formula	case	theory	remark	NQCC C_Q for ²H [MHz]	EFG tensor asymmetry
InGaZnO4 quenched into the amorphous state at 270 K ps⁻¹	H atom (of a hydroxyl; nearest O at 0.977 and 1.92 Å; its O has Zn at 2.09 Å (which has 4 O), In at 2.28 Å (6 O), In at 2.52 Å (6 O)) at interstitial H (charge +1; as a hydroxyl; nearest metals Zn at 2.4 Å, Zn at 2.6 Å, In at 2.7 Å, Ga at 3.0 Å and In at 3.0 Å)	HSE06 on r2SCAN geometries	such values missed their lab check, which had only other elements; a learned potential made the glass; includes a lasting rearrangement of the glass	0.261	0.07